First-principles data

At the GGA-PBEsol level, TiRuIrSn [I-4m2] shows a phonon-limited resistivity at 300 K of 31.9 μΩ cm.
According to GGA-PBEsol, HfMo2NbN4 [Pmm2] has a phonon-limited resistivity at 300 K of 44.3 μΩ cm.
At the r²SCAN level, ordered Mo0.25W0.75 [P4/mmm] shows a phonon-limited resistivity at 300 K of 5.9 μΩ cm.
At the r²SCAN level, AgNiIn3 [P3m1] shows a phonon-limited resistivity at 300 K of 10.2 μΩ cm.
At the GGA-PBEsol level, Cu6ZnGa [P-6m2] shows a phonon-limited resistivity at 300 K of 4.3 μΩ cm.
According to r²SCAN, Ti4AlC2S [P-6m2] has a phonon-limited resistivity at 300 K of 17.5 μΩ cm.
At the GGA-PBEsol level, Ti3GaAl2 [Cmmm] shows a phonon-limited resistivity at 300 K of 19.2 μΩ cm.
At the r²SCAN level, GeSi2C2Sn [P3m1] (shear strain of +3.6% between the [1-100] and [11-20] directions) shows a phonon-limited resistivity at 300 K of 50.1 μΩ cm.
At the GGA-PBEsol level, Ba2Zn3Si [P-6m2] shows a phonon-limited resistivity at 300 K of 42.6 μΩ cm.
According to r²SCAN, Y2IrNiB2N2 [P-4m2] has a phonon-limited resistivity at 300 K of 28.9 μΩ cm.
At the r²SCAN level, WCu [P-1] shows a phonon-limited resistivity at 300 K of 23.0 μΩ cm.
At the GGA-PBEsol level, Ti4AuC2S [P-6m2] shows a phonon-limited resistivity at 300 K of 60.5 μΩ cm.
At the GGA-PBEsol level, Sc3Ru2Ni [Cmmm] shows a phonon-limited resistivity at 300 K of 6.5 μΩ cm.
According to r²SCAN, Ir2CuZn4 [Cmmm] (on the lattice of Ir2AuZn4) has a phonon-limited resistivity at 300 K of 7.0 μΩ cm.
At the r²SCAN level, Ti4CuZn [P4/mmm] shows a phonon-limited resistivity at 300 K of 57.1 μΩ cm.
According to r²SCAN, In2Pd3Zn [P4/mmm] (same cell size and shape as Mg2Pd3Zn) has a phonon-limited resistivity at 300 K of 8.1 μΩ cm.
According to GGA-PBEsol, Zr2VC2N [P-3m1] has a phonon-limited resistivity at 300 K of 55.1 μΩ cm.
According to r²SCAN, SrAuSn [P4/nmm] (same cell size and shape as SrRhSn) has a phonon-limited resistivity at 300 K of 87.2 μΩ cm.
At the GGA-PBEsol level, V2CuC [R3m] (same cell size and shape as V2RhC) shows a phonon-limited resistivity at 300 K of 43.5 μΩ cm.
At the GGA-PBEsol level, Zr2CO [Pmma] (on the lattice of Zr2CN) shows a phonon-limited resistivity at 300 K of 30.1 μΩ cm.
According to GGA-PBEsol, Y3ZnAl2 [P4/mmm] has a phonon-limited resistivity at 300 K of 36.4 μΩ cm.
According to r²SCAN, Ni5GaAs [P4/mmm] has a phonon-limited resistivity at 300 K of 13.3 μΩ cm.
According to GGA-PBEsol, Nb4N2PAs [P-6m2] has a phonon-limited resistivity at 300 K of 45.9 μΩ cm.
At the GGA-PBEsol level, TiNiCuAl [P-6m2] shows a phonon-limited resistivity at 300 K of 62.3 μΩ cm.